DFT results

1. 4H-carborundum, Ni interstitial, 4H polytype, charge state +1, S = 1/2, approximately Cs symmetry: r²SCAN on HSE06 geometries net spin on all the C atoms 0.51 electrons, net spin on all the Ni atoms 0.44 electrons, net spin on all the Si atoms 0.05 electrons
2. elemental silicon (Si), C interstitial paired with Pt at a substitutional site, net charge +1, electron spin 1/2, roughly Cs local symmetry: PBEsol on HSE06 geometries net spin on all the C atoms 0.42 electrons, net spin on all the Pt atoms 0.01 electrons, net spin on all the Si atoms 0.57 electrons
3. α-quartz SiO2 in P3221, C on Si's site next to Mg on Si's site, charge -1, spin 1/2, about C1 symmetry: DD-PBE0 on HSE06 geometries net spin on all the C atoms 0.00 electrons, net spin on all the Mg atoms 0.00 electrons, net spin on all the O atoms 1.00 electrons, net spin on all the Si atoms 0.00 electrons
4. beta-trisilicon tetranitride, H interstitial paired with a C substitutional on Si, net charge 0, electron spin 1/2, roughly Cs local symmetry: HSE06 (remark: this charge is never the stable one) net spin on all the C atoms 0.61 electrons, net spin on all the H atoms 0.02 electrons, net spin on all the N atoms 0.27 electrons, net spin on all the Si atoms 0.10 electrons
5. carbon (C) in Fd-3m, no. 227, Cl at a substitutional site, charge +1, spin 1, about C2v symmetry: DD-PBE0 on HSE06 geometries net spin on all the C atoms 1.71 electrons, net spin on all the Cl atoms 0.29 electrons
6. Si2N2O in Cmc21, C on N's site next to a vacancy of O, charge 0, spin 1/2, about C1 symmetry: HSE06 net spin on all the C atoms 0.78 electrons, net spin on all the N atoms 0.11 electrons, net spin on all the O atoms 0.04 electrons, net spin on all the Si atoms 0.07 electrons